Computed values

Q: What does DFT (r2SCAN) give for Ta on Hf's site in monoclinic HfO2 [P21/c] (charge +1, atom: Hf with 7 O at 2.04 to 2.22 Å, 3.9 Å from the defect)?
A: The ground-state partial charge on hafnium from Bader analysis is 2.66 e and the Bader charge difference Δq of Hf (defective minus pristine crystal) is 0.01 e.